DFT results

crystal	space group	system	method	remark	result
Zn$_{2}$AgZr$_{3}$	P4/mmm	V$_\text{Zr}^{0}$ center (8-fold site), simulation box of 24 atoms	BEEF-vdW	-	density of states within about 0.4 eV of the Fermi energy 0.909 states/eV per atom
Nb$_{4}$SrLi$_{3}$O$_{12}$	Im$\bar{3}$	P$_\text{O}$ center, 1/24 substitution	r2SCAN+D3(BJ)-ATM	-	density of states within about 0.4 eV of the Fermi energy 0.104 states/eV per atom
D019 Ir$_{3}$W	-	Ti$_\text{Ir}$ center, 1/18 substitution	r²SCAN	-	density of states within about 0.4 eV of the Fermi energy 0.612 states/eV per atom
GaAl$_{23}$Hf$_{9}$Sc$_{3}$	Cm	-	MS1	-	density of states within about 0.4 eV of the Fermi energy 0.344 states/eV per atom
AlGaBa	P3m1	Ba$_\text{i}^{0}$ center, simulation box of 54 atoms	HSE06	-	density of states within about 0.4 eV of the Fermi energy 0.496 states/eV per atom
Cu$_{3}$Ti$_{2}$	I4/mmm	-	HSE06	-	density of states within about 0.4 eV of the Fermi energy 0.433 states/eV per atom; spin polarisation in the vicinity of the Fermi level -10.67 %; maximum atom-resolved spin moment 0.632 μ_B
ordered PtSe$_{1.5}$Te$_{0.5}$	P2/m	Bi$_\text{Te}$ center, 1/4 substitution	optB86b-vdW	-	density of states within about 0.4 eV of the Fermi energy 0.295 states/eV per atom
Sn$_{2}$Ag$_{4}$Au$_{3}$	C2/m	V$_\text{Au}^{0}$ center (next to 6 Ag, 3 Au and 3 Sn), simulation box of 36 atoms	HISS	-	density of states within about 0.4 eV of the Fermi energy 0.253 states/eV per atom
ScZr2Fe	P4mm	-	r2SCAN+rVV10	-	density of states within about 0.4 eV of the Fermi energy 0.831 states/eV per atom
Ni$_{3}$Cu$_{5}$Pt$_{6}$Co$_{2}$	C2	-	PBEsol	doubtful: it relaxed to a cell whose proportions differ from the given one's by over 8%	density of states within about 0.4 eV of the Fermi energy 1.111 states/eV per atom; spin polarisation in the vicinity of the Fermi level -41.75 %; maximum atom-resolved spin moment 1.840 μ_B; mixing energy relative to CoPt$_{3}$Ni$_{4}$ and CoPt$_{3}$Cu$_{4}$ in the Imm2 structure 6.609 meV/atom
Hf$_{2}$B$_{3}$	Cmcm	-	HSE06	-	density of states within about 0.4 eV of the Fermi energy 0.204 states/eV per atom
CuY$_{8}$Te$_{4}$Se$_{3}$	R$\bar{3}$m	-	PBEsol	-	density of states within about 0.4 eV of the Fermi energy 0.489 states/eV per atom